Simulation summary

## V2MoGe in P42/mmc
r²SCAN results
ΔE_f: -0.3 eV per atom

## monoclinic BaTeF₆ in C2/m
r²SCAN results
ΔE_f: -2.9 eV per atom

## tetragonal AuAg₈ in I4/mmm
r²SCAN results
ΔE_f: 0.0 eV per atom

## orthorhombic Bi₃Pb₃Ce₂ in Pmmm
r2SCAN+rVV10 results
ΔE_f: -0.5 eV per atom

## tetragonal RuCs₂Cl₅F in I4mm
r2SCAN+rVV10 results
ΔE_f: -1.8 eV per atom

## HfAg2Zn3 in P6/mmm
r²SCAN results
ΔE_f: 0.0 eV per atom

## monoclinic WCuBa₂O₆ in C2/m
r²SCAN results
ΔE_f: -2.5 eV per atom

## monoclinic C₁₀H₁₆BrN₃ in Cc
r2SCAN+rVV10 results
ΔE_f: -0.2 eV per atom

## tetragonal GaCs₂H₅ in I4mm
r²SCAN results
ΔE_f: -0.2 eV per atom

## monoclinic Ir₂Ni₂Ti₃ in C2/m
r²SCAN results
ΔE_f: -0.6 eV per atom

## monoclinic UY₂K₂Te₆ in C2/m
r2SCAN+rVV10 results
ΔE_f: -1.5 eV per atom

## monoclinic Pt₂YGe₂ in C2/m
r²SCAN results
ΔE_f: -0.9 eV per atom

## CsTc(PO4)2 in R-3
r²SCAN results
ΔE_f: -2.2 eV per atom

## tetragonal CuNiYSi₂ in I4̄m2
r²SCAN results
ΔE_f: -0.7 eV per atom

## rhombohedral CrIn₃Mg₂S₈ in R3̄m
r²SCAN results
ΔE_f: -1.1 eV per atom

## orthorhombic In₅Cu₃Y₂ in Ibam
r²SCAN results
ΔE_f: -0.3 eV per atom